[rev-vdW-DF2] Rh(C2H4) adsorbed on Rh(111): shortest Rh-Rh bond length at the adsorbate/surface interface = 2.45 Å, maximum Rh-C bond length within the adsorbate = 2.15 Å, length of the C–H bond in the adsorbed state = 1.09 Å, intra-adsorbate C–C bond length = 1.41 Å